| compound | system | theory | remark | result |
|---|---|---|---|---|
| N_O in a-InGaZnO4 | mean over sites | DD-PBE0 | a learned potential made the glass; not checked against measurements, and a related check on crystals missed | energy of reaction of ½N2 with the oxygen vacancy of charge 0 to give a filled site of charge -1 (Fermi level at the bottom of the conduction band, negative if energetically favourable) -0.16 eV; energy of reaction of ½N2 with the oxygen vacancy of charge +2 to give a filled site of charge -1 (Fermi level at the bottom of the conduction band, negative if energetically favourable) -1.06 eV |
| F on O's site in amorphous In-Ga oxide (In:Ga = 1:2) | at an O site originally bonded to Ga at 1.90 Å, Ga at 1.90 Å, Ga at 1.97 Å, In at 2.54 Å | DD-PBE0 | a learned potential made the glass; not checked against measurements; one site in one model | energy of reaction of ½F2 with the oxygen vacancy of charge 0 to give a filled site of charge +1 (Fermi level at the bottom of the conduction band, negative if energetically favourable) -4.19 eV; energy of reaction of ½F2 with the oxygen vacancy of charge +2 to give a filled site of charge +1 (Fermi level at the bottom of the conduction band, negative if energetically favourable) -5.07 eV |
| Cl on O's site in amorphous In2O3 | at an O site originally bonded to In at 2.05 Å, In at 2.11 Å, In at 2.20 Å, In at 2.23 Å | HISS | a learned potential made the glass; not checked against measurements; one site in one model | energy of reaction of ½Cl2 with the oxygen vacancy of charge 0 to give a filled site of charge +1 (Fermi level at the bottom of the conduction band, negative if energetically favourable) -1.37 eV; energy of reaction of ½Cl2 with the oxygen vacancy of charge +2 to give a filled site of charge +1 (Fermi level at the bottom of the conduction band, negative if energetically favourable) -1.73 eV |
| one N atom replacing one O atom in amorphous Ga-Zn oxide (Ga:Zn atomic ratio 1:1) | at an O site originally bonded to Ga at 1.84 Å, Ga at 1.89 Å, Zn at 1.91 Å | DD-PBE0 | a learned potential made the glass; not checked against measurements, and a related check on crystals missed; one site in one model | energy of reaction of ½N2 with the oxygen vacancy of charge 0 to give a filled site of charge -1 (Fermi level at the bottom of the conduction band, negative if energetically favourable) -1.16 eV; energy of reaction of ½N2 with the oxygen vacancy of charge +2 to give a filled site of charge -1 (Fermi level at the bottom of the conduction band, negative if energetically favourable) -3.59 eV |
| O-site N dopant in amorphous InGaZnO (In/Ga/Zn = 2/1/1) | at an O site originally bonded to Ga at 1.83 Å, Ga at 1.84 Å, Zn at 2.03 Å | DD-PBE0 | a learned potential made the glass; not checked against measurements, and a related check on crystals missed; one site in one model | energy of reaction of ½N2 with the oxygen vacancy of charge 0 to give a filled site of charge -1 (Fermi level at the bottom of the conduction band, negative if energetically favourable) -0.12 eV; energy of reaction of ½N2 with the oxygen vacancy of charge +2 to give a filled site of charge -1 (Fermi level at the bottom of the conduction band, negative if energetically favourable) -0.07 eV |
| F_O in a-Ga2O3 | at an O site originally bonded to Ga at 1.83 Å, Ga at 1.90 Å, Ga at 1.93 Å | DD-PBE0 | a learned potential made the glass; not checked against measurements; one site in one model | energy of reaction of ½F2 with the oxygen vacancy of charge 0 to give a filled site of charge +1 (Fermi level at the bottom of the conduction band, negative if energetically favourable) -3.12 eV; energy of reaction of ½F2 with the oxygen vacancy of charge +2 to give a filled site of charge +1 (Fermi level at the bottom of the conduction band, negative if energetically favourable) -6.20 eV |
| F on O's site in amorphous In-Ga-Zn oxide (In:Ga:Zn = 10:1:1) | at an O site originally bonded to Zn at 1.97 Å, In at 2.13 Å, Ga at 2.15 Å, In at 2.21 Å | HSE06 (relaxed in HSE06) | a learned potential made the glass; not checked against measurements; one site in one model | energy of reaction of ½F2 with the oxygen vacancy of charge +2 to give a filled site of charge +1 (Fermi level at the bottom of the conduction band, negative if energetically favourable) -4.02 eV |
| Cl on O's site in amorphous In-Ga-Zn oxide (In:Ga:Zn = 1:3:2) | at an O site originally bonded to Ga at 1.84 Å, Ga at 1.85 Å, Zn at 1.99 Å | HSE06 | a learned potential made the glass; not checked against measurements; one site in one model | energy of reaction of ½Cl2 with the oxygen vacancy of charge 0 to give a filled site of charge +1 (Fermi level at the bottom of the conduction band, negative if energetically favourable) -1.21 eV; energy of reaction of ½Cl2 with the oxygen vacancy of charge +2 to give a filled site of charge +1 (Fermi level at the bottom of the conduction band, negative if energetically favourable) -2.18 eV |
| O-site F dopant in amorphous InGaZnO (In/Ga/Zn = 1/4/1) | at an O site originally bonded to Ga at 1.81 Å, Ga at 1.87 Å, Zn at 1.94 Å | HISS | a learned potential made the glass; not checked against measurements; one site in one model | energy of reaction of ½F2 with the oxygen vacancy of charge 0 to give a filled site of charge +1 (Fermi level at the bottom of the conduction band, negative if energetically favourable) -3.65 eV; energy of reaction of ½F2 with the oxygen vacancy of charge +2 to give a filled site of charge +1 (Fermi level at the bottom of the conduction band, negative if energetically favourable) -4.67 eV |
| one F atom replacing one O atom in amorphous In-Ga oxide (In:Ga atomic ratio 3:1) | at an O site originally bonded to In at 2.15 Å, In at 2.16 Å, In at 2.17 Å, In at 2.21 Å | DD-PBE0 | a learned potential made the glass; not checked against measurements; one site in one model | energy of reaction of ½F2 with the oxygen vacancy of charge 0 to give a filled site of charge +1 (Fermi level at the bottom of the conduction band, negative if energetically favourable) -4.33 eV; energy of reaction of ½F2 with the oxygen vacancy of charge +2 to give a filled site of charge +1 (Fermi level at the bottom of the conduction band, negative if energetically favourable) -4.93 eV |
| one N atom replacing one O atom in amorphous In-Ga oxide (In:Ga atomic ratio 1:5) | at an O site originally bonded to Ga at 1.84 Å, Ga at 1.84 Å, Ga at 1.92 Å | r²SCAN | a learned potential made the glass; not checked against measurements, and a related check on crystals missed; one site in one model | energy of reaction of ½N2 with the oxygen vacancy of charge 0 to give a filled site of charge -1 (Fermi level at the bottom of the conduction band, negative if energetically favourable) -0.98 eV; energy of reaction of ½N2 with the oxygen vacancy of charge +2 to give a filled site of charge -1 (Fermi level at the bottom of the conduction band, negative if energetically favourable) -2.10 eV |
| O-site N dopant in amorphous InGaZnO (In/Ga/Zn = 4/1/1) | at an O site originally bonded to Ga at 1.85 Å, Ga at 1.87 Å, In at 2.13 Å | HISS | a learned potential made the glass; not checked against measurements, and a related check on crystals missed; one site in one model | energy of reaction of ½N2 with the oxygen vacancy of charge 0 to give a filled site of charge -1 (Fermi level at the bottom of the conduction band, negative if energetically favourable) 0.11 eV; energy of reaction of ½N2 with the oxygen vacancy of charge +2 to give a filled site of charge -1 (Fermi level at the bottom of the conduction band, negative if energetically favourable) 0.18 eV |
| one Cl atom replacing one O atom in amorphous In-Ga oxide (In:Ga atomic ratio 2:1) | at an O site originally bonded to Ga at 1.86 Å, Ga at 1.94 Å, In at 2.26 Å | HISS | a learned potential made the glass; not checked against measurements; one site in one model | energy of reaction of ½Cl2 with the oxygen vacancy of charge 0 to give a filled site of charge +1 (Fermi level at the bottom of the conduction band, negative if energetically favourable) -2.70 eV; energy of reaction of ½Cl2 with the oxygen vacancy of charge +2 to give a filled site of charge +1 (Fermi level at the bottom of the conduction band, negative if energetically favourable) -1.47 eV |
| O-site Cl dopant in amorphous InGaZnO (In/Ga/Zn = 2/3/1) | at an O site originally bonded to Ga at 1.88 Å, Ga at 2.02 Å, Zn at 2.12 Å, In at 2.22 Å | HSE06 | a learned potential made the glass; not checked against measurements; one site in one model | energy of reaction of ½Cl2 with the oxygen vacancy of charge 0 to give a filled site of charge +1 (Fermi level at the bottom of the conduction band, negative if energetically favourable) -1.45 eV; energy of reaction of ½Cl2 with the oxygen vacancy of charge +2 to give a filled site of charge +1 (Fermi level at the bottom of the conduction band, negative if energetically favourable) -0.99 eV |
| one F atom replacing one O atom in amorphous Ga-Zn oxide (Ga:Zn atomic ratio 1:2) | at an O site originally bonded to Ga at 1.85 Å, Zn at 1.97 Å, Zn at 2.02 Å, Zn at 2.12 Å | HSE06 | a learned potential made the glass; not checked against measurements; one site in one model | energy of reaction of ½F2 with the oxygen vacancy of charge 0 to give a filled site of charge +1 (Fermi level at the bottom of the conduction band, negative if energetically favourable) -4.29 eV; energy of reaction of ½F2 with the oxygen vacancy of charge +2 to give a filled site of charge +1 (Fermi level at the bottom of the conduction band, negative if energetically favourable) -4.91 eV |
| O-site F dopant in amorphous InGaZnO (In/Ga/Zn = 1/1/4) | at an O site originally bonded to Zn at 1.87 Å, Zn at 1.92 Å, Zn at 1.93 Å, In at 2.24 Å | DD-PBE0 | a learned potential made the glass; not checked against measurements; one site in one model | energy of reaction of ½F2 with the oxygen vacancy of charge 0 to give a filled site of charge +1 (Fermi level at the bottom of the conduction band, negative if energetically favourable) -3.35 eV; energy of reaction of ½F2 with the oxygen vacancy of charge +2 to give a filled site of charge +1 (Fermi level at the bottom of the conduction band, negative if energetically favourable) -5.10 eV |
| one N atom replacing one O atom in amorphous In-Zn oxide (In:Zn atomic ratio 2:1) | mean over 3 sites with 3 In + 1 Zn around the replaced O | HSE06 | a learned potential made the glass; not checked against measurements, and a related check on crystals missed; the sites that gave a value needn't be typical | energy of reaction of ½N2 with the oxygen vacancy of charge 0 to give a filled site of charge -1 (Fermi level at the bottom of the conduction band, negative if energetically favourable) 0.88 eV |
| one N atom replacing one O atom in amorphous In-Zn oxide (In:Zn atomic ratio 1:2) | at an O site originally bonded to Zn at 1.96 Å, Zn at 2.03 Å, In at 2.06 Å, In at 2.46 Å | r²SCAN | a learned potential made the glass; not checked against measurements, and a related check on crystals missed; one site in one model | energy of reaction of ½N2 with the oxygen vacancy of charge 0 to give a filled site of charge -1 (Fermi level at the bottom of the conduction band, negative if energetically favourable) 1.46 eV; energy of reaction of ½N2 with the oxygen vacancy of charge +2 to give a filled site of charge -1 (Fermi level at the bottom of the conduction band, negative if energetically favourable) -0.14 eV |
| one F atom replacing one O atom in amorphous Ga-Zn oxide (Ga:Zn atomic ratio 2:1) | at an O site originally bonded to Ga at 1.84 Å, Ga at 1.86 Å, Ga at 1.87 Å | HSE06 (relaxed in HSE06) | a learned potential made the glass; not checked against measurements; one site in one model | energy of reaction of ½F2 with the oxygen vacancy of charge 0 to give a filled site of charge +1 (Fermi level at the bottom of the conduction band, negative if energetically favourable) -3.68 eV; energy of reaction of ½F2 with the oxygen vacancy of charge +2 to give a filled site of charge +1 (Fermi level at the bottom of the conduction band, negative if energetically favourable) -5.55 eV |
| Cl on O's site in amorphous In-Zn oxide (In:Zn = 1:3) | at an O site originally bonded to Zn at 1.95 Å, Zn at 1.98 Å, Zn at 2.01 Å, In at 2.22 Å | r²SCAN | a learned potential made the glass; not checked against measurements; one site in one model | energy of reaction of ½Cl2 with the oxygen vacancy of charge 0 to give a filled site of charge +1 (Fermi level at the bottom of the conduction band, negative if energetically favourable) -2.55 eV; energy of reaction of ½Cl2 with the oxygen vacancy of charge +2 to give a filled site of charge +1 (Fermi level at the bottom of the conduction band, negative if energetically favourable) -3.01 eV |
| N on O's site in amorphous Ga-Zn oxide (Ga:Zn = 1:5) | at an O site originally bonded to Ga at 1.82 Å, Ga at 1.84 Å, Zn at 1.98 Å | DD-PBE0 | a learned potential made the glass; not checked against measurements, and a related check on crystals missed; one site in one model | energy of reaction of ½N2 with the oxygen vacancy of charge 0 to give a filled site of charge -1 (Fermi level at the bottom of the conduction band, negative if energetically favourable) -0.92 eV; energy of reaction of ½N2 with the oxygen vacancy of charge +2 to give a filled site of charge -1 (Fermi level at the bottom of the conduction band, negative if energetically favourable) -2.08 eV |
| N on O's site in amorphous In-Zn oxide (In:Zn = 1:1) | at an O site originally bonded to In at 2.10 Å, In at 2.14 Å, In at 2.17 Å, In at 2.18 Å | HSE06 (relaxed in HSE06) | a learned potential made the glass; not checked against measurements, and a related check on crystals missed; one site in one model | energy of reaction of ½N2 with the oxygen vacancy of charge 0 to give a filled site of charge -1 (Fermi level at the bottom of the conduction band, negative if energetically favourable) 0.78 eV; energy of reaction of ½N2 with the oxygen vacancy of charge +2 to give a filled site of charge -1 (Fermi level at the bottom of the conduction band, negative if energetically favourable) 1.30 eV |
| N on O's site in amorphous In-Ga-Zn oxide (In:Ga:Zn = 1:2:1) | mean over sites | DD-PBE0 | a learned potential made the glass; not checked against measurements, and a related check on crystals missed; the sites that gave a value needn't be typical | energy of reaction of ½N2 with the oxygen vacancy of charge 0 to give a filled site of charge -1 (Fermi level at the bottom of the conduction band, negative if energetically favourable) -0.37 eV; energy of reaction of ½N2 with the oxygen vacancy of charge +2 to give a filled site of charge -1 (Fermi level at the bottom of the conduction band, negative if energetically favourable) -1.58 eV |
| N on O's site in amorphous In-Zn oxide (In:Zn = 1:5) | at an O site originally bonded to Zn at 1.96 Å, Zn at 1.98 Å, Zn at 2.00 Å, In at 2.23 Å | DD-PBE0 | a learned potential made the glass; not checked against measurements, and a related check on crystals missed; one site in one model | energy of reaction of ½N2 with the oxygen vacancy of charge 0 to give a filled site of charge -1 (Fermi level at the bottom of the conduction band, negative if energetically favourable) 0.20 eV; energy of reaction of ½N2 with the oxygen vacancy of charge +2 to give a filled site of charge -1 (Fermi level at the bottom of the conduction band, negative if energetically favourable) -0.62 eV |
| one Cl atom replacing one O atom in amorphous In-Zn oxide (In:Zn atomic ratio 5:1) | at an O site originally bonded to Zn at 1.93 Å, In at 2.10 Å, In at 2.14 Å | HSE06 | a learned potential made the glass; not checked against measurements; one site in one model | energy of reaction of ½Cl2 with the oxygen vacancy of charge 0 to give a filled site of charge +1 (Fermi level at the bottom of the conduction band, negative if energetically favourable) -2.85 eV; energy of reaction of ½Cl2 with the oxygen vacancy of charge +2 to give a filled site of charge +1 (Fermi level at the bottom of the conduction band, negative if energetically favourable) -1.40 eV |
| O-site N dopant in amorphous InGaZnO (In/Ga/Zn = 2/1/3) | at an O site originally bonded to Ga at 1.86 Å, Zn at 1.99 Å, Zn at 2.07 Å, In at 2.24 Å | HSE06 (relaxed in HSE06) | a learned potential made the glass; not checked against measurements, and a related check on crystals missed; one site in one model | energy of reaction of ½N2 with the oxygen vacancy of charge 0 to give a filled site of charge -1 (Fermi level at the bottom of the conduction band, negative if energetically favourable) 0.19 eV |